Computed values

- CuAgCo4 (space group Amm2): PBEsol ΔEf 0.27 eV per atom
- Pb2RaP2 (space group P-3m1): r2SCAN ΔEf -0.41 eV per atom